Calculated properties

| formula | symmetry | functional | result |
|---|---|---|---|
| Rh6 V1 Zn5 | #65 | r2SCAN | V 3d projected DOS at the Fermi level (states/eV per V atom) 0.87; Rh 4d projected DOS at the Fermi level (states/eV per Rh atom) 0.50; Zn 3d projected DOS at the Fermi level (states/eV per Zn atom) 0.021 |
| Ga1 La1 Mg2 N1 | #63 | r2SCAN | La 5d projected DOS at the Fermi level (states/eV per La atom) 0.26; La 4f projected DOS at the Fermi level (states/eV per La atom) 0.038; Ga 4s projected DOS at the Fermi level (states/eV per Ga atom) 0.026; Ga 4p projected DOS at the Fermi level (states/eV per Ga atom) 0.47; N 2p projected DOS at the Fermi level (states/eV per N atom) 0.035 |
| Ir3 Ni2 Rh1 | #15 | r2SCAN | Ni 3d projected DOS at the Fermi level (states/eV per Ni atom) 1.18; Rh 4d projected DOS at the Fermi level (states/eV per Rh atom) 1.07; Ir 5d projected DOS at the Fermi level (states/eV per Ir atom) 0.92 |
| N4 Sc1 Zr4 | #87 | r2SCAN | Sc 3d projected DOS at the Fermi level (states/eV per Sc atom) 0.63; Zr 4d projected DOS at the Fermi level (states/eV per Zr atom) 0.52; N 2p projected DOS at the Fermi level (states/eV per N atom) 0.11 |